First-principles data

GGA-PBEsol predicts that a neutral Ga vacancy (6-fold site) in Pt6Ga8Si [R-3] (30-atom cell) has a near-Fermi-level density of states (DOS, window half-width ≈ 0.4 eV) of 0.229 states/eV per atom.